DFT results

r²SCAN predicts that an O atom (bonded to 1 In, 1 Ga and 2 Zn; 2.92 Å from the defect) at an O vacancy (charge 0; the missing O was bonded to 2 In and 2 Ga; nearest metals In at 1.6 Å, Ga at 2.0 Å, Ga at 2.4 Å, In at 2.6 Å and Zn at 2.9 Å) in InGaZnO$_{4}$ in the amorphous state (remark: such values missed their lab check; a learned potential made the glass) has a NQCC C_Q for ¹⁷O of -1.60 MHz and an asymmetry η$_{Q}$ of the quadrupole coupling tensor of 0.63.